## amorphous In-Ga oxide (In:Ga = 3:1), In atom (bonded to 5 O; 2.56 Å from the defect) at interstitial H (charge +1; as a hydroxyl; nearest metals In at 2.6 Å, Ga at 2.6 Å, Ga at 2.7 Å, In at 2.9 Å and In at 2.9 Å)
DFT (r2SCAN) results
remark: not checked against measurements; a learned potential made the glass; without the cell's charged background, about 0.2 eV higher per unit of positive charge; with the core hole its sign may differ
initial-state ΔBE(In 1s) vs. the In mean in the defect-free film: -0.01 eV
initial-state In 1s core-level shift (CLS) from the same atom's binding energy in the pristine structure: 0.32 eV

## a free-standing (101) film of 8 cation layers cut from tetragonal (P42/nmc) HfO2, indexed on a 3.6 × 3.6 × 5.2 Å cell, with 4 H2O taken up on each face per 45 Å² cell
LDA on r²SCAN+rVV10 geometries results
remark: not checked against measurements; it may have no barrier to the lower form; sensitive to the arrangement of H; only metastable
magnitude of the vacuum-level step across the film: 0.00 eV

## zinc-blende aluminium arsenide, O-for-As substitution adjacent to H at an interstitial site, charge 0, atom: O with 3 Al at 1.87 to 1.96 Å, part of the defect
DFT (r2SCAN) results
net Bader charge on O in the ground state: -1.72 e

## bare Ge(100) surface with buckled (asymmetric) dimers ordered p(2×2), reaction Sn(NMe2)4 → Sn(NMe2)3* + NMe2* (dissociative adsorption), slab model with a 1.28 nm² lateral cell
RPBE//r²SCAN+rVV10 results
remark: not checked against measurements
energy of the product relative to the separated reactants: -1.34 eV
ΔE_rxn from the separated reactants to the product, at the most favourable site found: -1.53 eV

## Si-O hydrolysis step in acidic wet etching of SiO₂ (modeled by the Si(OSiH₃)F₂-OSiH₃ cluster) with aqueous H₃O⁺, explicit solvation by 4 further H2O, 1 mol dm⁻³ etchant, by an associative mechanism
LC-ωPBE-D3(BJ)/SMD//B3LYP-D4 results
remark: this method missed its lab check; the change with temperature is unreliable; probably too high, as the hydronium must stay beside the bond
log10 of the per-bond transition state theory rate in s⁻¹ at 80 °C in 1 M etchant: 1.4
log10 of the per-bond transition state theory rate in s⁻¹ at 160 °C in 1 M etchant: 1.6

## a single Ir adatom at a B step (with a triangular microfacet) of Hf(0001)
r²SCAN+rVV10 results
remark: this method missed its lab check on metal adatoms; the adatom is metastable, as it's lower once it enters or rearranges the surface; the slab's magnetism may be an artefact
atomic adsorption energy at the ascending step edge, relative to the free atom (negative if bound): -9.247 eV

## the reaction cyclo[C(CHCH2)CHCHCHCH]* → cyclo[C(CCH2)CHCHCHCH]* + H* on Ni-terminated δ-Ni2Si(100) (axes b < a < c) precovered with 15.3 Si per nm², 1.05 nm² cell
harmonic transition-state theory on optB88-vdW//rev-vdW-DF2 results
remark: the same calculation in rev-vdW-DF2 missed its lab check on clean surfaces' barriers; the surface itself rearranges; the barrier may be too high, as the path starts above the reactants' lowest state
log10 of the reverse rate coefficient in s⁻¹ per surface site at 300 °C, for unit coverages of the reacting species: 2.6

## amorphous multicomponent oxide with In, Ga and Zn cations in a mole ratio of 4:2:3, O atom (of those within 4 Å) whose 1s level changes most at an O vacancy (charge +2)
LAK on r²SCAN geometries results
remark: such values missed their lab check; a learned potential made the glass; some sites aren't minima in HSE06; some sites include a lasting rearrangement of the glass
absolute value of C_Q(¹⁷O), averaged over 24 sites: 3.20 MHz
minimum magnitude of the ¹⁷O quadrupolar coupling constant C_Q over 24 sites: 1.27 MHz
largest absolute ¹⁷O quadrupole coupling constant C_Q among 24 sites: 5.49 MHz
standard deviation (1σ) of the magnitude of the ¹⁷O quadrupolar coupling constant C_Q over 24 sites: 1.29 MHz
average absolute quadrupolar coupling constant C_Q of O-17, 5 sites bonded to 2 In, 1 Ga and 1 Zn: 2.07 MHz
size of the quadrupole coupling C_Q of ¹⁷O, mean over the 3 sites where it's bonded to 3 In: 4.84 MHz

## interstitial O near the interface of SiO2 on Si(111), 0.5 Å into the Si from interface 2, bonded to 2 Si at charge 0, Fermi level at the VBM of Si, against O2 molecules
DFT (r2SCAN) results
remark: one site in one model; not checked against measurements
formation energy of the 0 charge state: -3.35 eV

## SiH4 adsorbed on Ru/Si-terminated CsCl-type RuSi(110) precovered with 3.1 PF3 per nm², slab area 0.97 × 10⁻¹⁴ cm² per cell
rev-vdW-DF2 results
adsorbate net charge from Bader charge analysis: 0.11 e
work function change upon adsorption, ΔΦ: -0.18 eV
highest harmonic vibrational frequency of the adsorbate: 2152 cm-1

## hydroxylated m-ZrO₂(1̄11) surface with terminal OH, bridging OH and H₂O coverages of 2.3, 2.3 and 2.3 nm⁻², In atom (in C2H6In; bonded to 2 C, and to 2 O of the surface) of the adsorbed product of the step O-H* + InMe3 → O-InMe2* + CH4, θ = 0.75 nm⁻²
r²SCAN ΔSCF on r²SCAN+rVV10 geometries results
remark: not checked against measurements; the product may have lower forms
core-level shift (CLS) of In 3d5/2 relative to indium coordinated by 3 C in a free trimethylindium molecule: -1.06 eV
initial-state part of the In 3d5/2 binding-energy shift relative to In bonded to 3 C in gaseous InMe3: -0.01 eV
screening contribution to the In 3d5/2 binding-energy shift relative to gas-phase TMIn (In bonded to 3 C): -1.05 eV

## the gas-phase oxidative addition W(CO)5 + SiH4 → WH(SiH3)(CO)5
ωB97M-V//ωB97X-D3(BJ) results
remark: this method missed its lab check on transition metals' reaction enthalpies; the bond is only partly broken in the product
Gibbs free energy of reaction at 300 °C and 1 bar: -15.1 kJ mol⁻¹
Gibbs free energy of reaction at 400 °C and 1 bar: -1.7 kJ mol⁻¹

## Nb-site Re in amorphous NbN, mean of the per-site values
PBEsol on r²SCAN geometries results
remark: not checked against measurements; a learned potential made the glass
energy of substitution with Re and Nb chemical potentials taken from the bulk elements: 2.60 eV

## HfCp(NMe2)3 adsorbed on bare RuO2(110), coverage 0.85 per nm², reacted: split into HfC6H18N3 (on O and Ru) and C5H5 (on Ru), 5 Hf-C bonds opened
rev-vdW-DF2 results
remark: the same calculation in r2SCAN+rVV10 missed its lab check; other products may be lower
energy of reactive adsorption from the gas phase, negative for exothermic adsorption: -4.98 eV

## parallel bilayer of CdI2-type ZnBr2 on GaSe sliding from AbbA BcA to AbbA CaB stacking, stacking notation starts at the bottom, capitals mark anions, common in-plane lattice imposed on the layers
optB86b-vdW results
remark: not checked against measurements
lattice constant: 3.758 Å
change in the electrostatic potential jump, upper minus lower vacuum: 29.7 mV
2D switchable OOP polarization (half the absolute change in dipole moment per area): 0.132 pC/m

## F-43m AlP containing 7.6×10²⁰ cm⁻³ of S_P defects (3.12% of P sites), periodic charge-neutral doping, pristine r2SCAN lattice constants, SOC not included
DFT (r2SCAN) results
remark: the same calculation in HSE06 missed its lab check
theoretical doping-induced band gap change between the host-like band edges: 0.015 eV

## hydroxylated In₂O₃ (bixbyite) (111), 3.4 bridging OH/nm^2, reaction O-H* + (O)2InMe* → (O)3In* + CH4 (later ligand exchange; following O-H* + InMe3 → O-InMe2* + CH4 and then O-H* + O-InMe2* → (O)2InMe* + CH4; the grafted In is bonded to three O of the surface), slab model with a 1.78 nm² lateral cell
r²SCAN+rVV10 results
remark: not checked against measurements
ΔEr at the best site identified, products at infinite separation: 2.74 eV

## extra O atom at an interstitial site near the amorphous HfO₂/amorphous InGaZn₄O₇ interface, within amorphous InGaZn₄O₇, 4.0 Å off interface 2, attached to 1 O in charge state q = +2, to 4 Zn in charge state q = -2
hybrid DFT (HSE06) results
remark: one site in one model; a metastable level; the glass itself may hold the carrier; this method missed its lab check
E(0/-1) − EV, with EV of amorphous InGaZn₄O₇: 2.14 eV
CTL (0/-1) depth below the a-InGaZn₄O₇ CBM: 0.34 eV
E(0/-1) − EV, with EV of amorphous HfO₂: 2.17 eV
CTL (0/-1) depth below the a-HfO₂ CBM: 3.39 eV

## diamond cubic Si [Fd-3m], Au on Si's site next to interstitial vanadium (V, which isn't a vacancy), charge +2, spin 1, about C2v symmetry, nucleus: Si with 4 Si at 2.35 to 2.41 Å and 1 V at 2.75 Å, 2.75 Å from the atom with the most spin
hybrid DFT (HSE06) results
remark: the isotropic part lacks core polarization
²⁹Si HFC Axx (principal value of smallest magnitude): 4.40 MHz
²⁹Si principal hyperfine coupling constant (intermediate in magnitude): 5.38 MHz
²⁹Si HF tensor principal value Aii (largest in magnitude): -8.86 MHz

## polar-face SiO₂/4H-SiC interface model 4, C atom (bonded to 1 C at 1.52 Å and 3 Si at 1.95 Å; 1.5 Å from the defect's centre; 1.3 Å into the 4H-SiC from the interface at the Si face (0001) of 4H-SiC) at a regular C-C bond with added NH (charge +1; spin moment 1 μB; 0.1 Å into the 4H-SiC from the interface at the Si face (0001) of 4H-SiC) in a stack
r²SCAN ΔSCF on HSE06 geometries results
remark: atoms' shifts narrowly missed their lab check; one small model of the interface; the mean of any spin-split line; a bond of the stack has broken; the named bond stays whole, and another breaks
C 1s XPS peak shift toward higher binding energy relative to the mean line inside defect-free 4H-SiC: 1.73 eV

## amorphous multicomponent oxide with In, Ga and Zn cations in a mole ratio of 2:3:1, O atom (bonded to 1 In and 3 Ga; to 1 In and 2 Ga without the defect; 3.67 Å from the defect) at an O vacancy holding one H (charge -1; as H on metal; the missing O was bonded to 1 In, 2 Ga and 1 Zn; nearest metals Ga at 1.6 Å, Ga at 1.8 Å, Zn at 2.5 Å, In at 2.8 Å and Ga at 3.3 Å)
HSE06 on r²SCAN geometries results
remark: such values missed their lab check; a learned potential made the glass; metals trap two of the electrons, and in HSE06 such forms are almost never as stable as charge +1
¹⁷O quadrupolar coupling constant C_Q: -1.72 MHz

## β-ZrF₄(100) with one ZrF₄ adunit, reaction Zr(OH)3* + F* + H2O(g) → Zr(OH)4* + HF(g) at the added Zr atom (originally bonded to 6 F), periodic surface cell, 1.54 nm² in area
rev-vdW-DF2//r²SCAN+rVV10 results
remark: not checked against measurements
reaction energy of the ligand uptake step: 0.30 eV

## reaction Rh(cod)(Cp)* → Rh(Cp)* + cod* on Rh(211) precovered with 7.3 CO per nm², 1.78 nm² cell, cod: 1,5-cyclooctadiene
rev-vdW-DF2 results
remark: this method missed its lab check on clean surfaces' barriers; an adsorbate's ring lies on the surface, and has nearly left its metal; the barrier may be far too high, as the path may not begin at the reactant's lowest pose; DFT didn't follow the whole path
energy barrier for the surface reaction from the adsorbed initial state: 1.12 eV

## BH₂ adsorbed on the Ir(211) surface precovered with 14.6 × 10^14 F atoms/cm², slab area 1.09 × 10⁻¹⁴ cm² per cell
rev-vdW-DF2 results
remark: this method missed its lab check on clean surfaces; the layer rearranges into a higher form than its reference, and a lower one may exist; an adsorbed state may be short-lived; the layer has a lower arrangement that the search missed
E_ads − E_ads(clean surface), positive if weaker: 0.63 eV

## amorphous In-Ga-Zn oxide (In:Ga:Zn = 1:3:6), mean spectrum of 8 random O atoms, defect-free, quenched sample 6, 1 eV broadening, energy scale calibrated to ZnO's measured peak
LAK with a full core hole on r²SCAN geometries results
remark: such values missed their lab check; a learned potential made the glass
oxygen K-edge photoabsorption onset (defined by σ reaching 0.25 Mb): 532.23 eV
center of mass of the O K-edge XAS spectrum between 528 and 548 eV: 538.52 eV
O K-edge NEXAFS peak energy (sole peak): 534.6 eV

## second transition state in the aqueous cleavage of the Ge-Ge bond of GeH2(GeH3)-GeH3 (a cluster model of germanium) by water, 4 further explicit waters, in pure water, direct path with no adduct; at this point: H transfer
B3LYP-D4/C-PCM results
Ge-Ge bond distance (bond to the leaving group): 6.184 Å
modulus of the imaginary frequency ωi: 729 cm-1

## MgZn7Se8 [F-43m], interstitial P, an ordered alloy
DD-RSH-CAM results
nearest-neighbour P–Zn distance, charge state +1: 2.28 Å
nearest-neighbour P–Se distance, charge state 0: 2.18 Å
nearest-neighbour P–Se distance, charge state -1: 2.24 Å

## amorphous In-Ga-Zn oxide (In:Ga:Zn = 3:1:2), Zn atom (neighbours O at 1.95, 1.97 and 2.00 Å; H at 1.64 Å; nearest metal Zn at 3.12 Å; 1.64 Å from the defect) at two interstitial H from a split H2 (charge 0; as one H on metal and a hydroxyl; the metals nearest to either H are Zn at 1.6 Å, Zn at 1.9 Å, Ga at 2.3 Å, Zn at 2.5 Å and In at 2.7 Å)
HSE06 ΔSCF on r²SCAN geometries results
remark: not checked against measurements; a learned potential made the glass; includes a lasting rearrangement of the glass
Zn 2p core-level shift (CLS) from the mean Zn binding energy in the pristine film: 0.12 eV

## second transition state in the aqueous cleavage of the Si-N bond of Si(OPO(OH)2)(OH)2-NHSiH3 (a cluster model of nitride in phosphoric acid) by F⁻ with NH4⁺, 3 further explicit waters, etchant at 1 mol/L, its parts already together, associative path; at this point: Si-N breaks
ωB97M-V/SMD//B3LYP-D4 results
Wiberg bond index of the Si–N bond to the leaving group: 0.07
IAO atomic charge at the Si centre: 1.98 e
IAO charge on the leaving N: -1.01 e

## N dangling bond (backed by three Si) near the interface of Si3N4 on Si(111), 5.2 Å into the amorphous Si3N4 from interface 1, total charge 0, reaction: N-H → bare N + H on a nearby anion
r²SCAN + transition-state theory with a kT/h prefactor results
remark: one path at one site in one model; not checked against measurements
log10(k_forward [s⁻¹]), ZPE included, at 125 °C: 5.2
log10(k_forward [s⁻¹]), ZPE included, at 400 °C: 8.6
log10(k_reverse [s⁻¹]) at 125 °C, incl. ZPE: 8.6
log10(k_reverse [s⁻¹]) at 400 °C, incl. ZPE: 10.6

## a 4-atom Co cluster on bare wurtzite ZnO(10-10), lowest heaped or upright form
r²SCAN+rVV10 results
d_min(Co-Co) in the cluster: 2.23 Å
shortest distance to a surface O atom: 1.86 Å
Σq_Bader over the cluster atoms: 0.62 e
net Hirshfeld spin moment of the cluster: 8.0 μB
metal–support adhesion energy of the whole cluster, with the free cluster held in its adsorbed shape (positive if bound): 5.38 eV

## α-quartz SiO2(0001) with 9.7 geminal silanols per nm², reaction O-H* + WF6 → O-WF5* + HF (first ligand exchange), simulation box cross-sectional area: 1.44 nm2
r²SCAN+rVV10 results
remark: not checked against measurements
ΔE_ads of the pre-reaction complex (negative when bound): -0.34 eV
reaction energy from separated reactants to separated products: 0.38 eV
energy of the separated products relative to the separated reactants for the best site identified: 0.21 eV
energy of reaction with all products still adsorbed, relative to the isolated reactants: 0.40 eV
volatile by-product desorption energy: -0.03 eV